Crystal; Symmetry; System; Theory; Result
BaIrRh2In4; C2/m; -; HSE06; DOS near EF (about ±0.4 eV) 0.423 states/eV per atom
Ti4Fe3Pd; P4/mmm; Mn substituting for Fe (site 1 of 3), 1 in 12; PBEsol; "DOS near EF (about ±0.4 eV) 0.867 states/eV per atom; degree of spin polarisation around EF 7.27 %; total magnetic moment per cell 0.896 μ_B; maximum spin magnetic moment on a single atom 0.403 μ_B"
hexagonal Nb3Te4; P63/m; Bi_Nb defect, substitution level 1/12; r2SCAN; DOS near EF (about ±0.4 eV) 0.424 states/eV per atom
tetragonal Pt2Ta5Ti; P-4m2; Vac_Ta^{0} defect (next to 2 Ti), 32 atoms per supercell; HSE06; DOS near EF (about ±0.4 eV) 0.514 states/eV per atom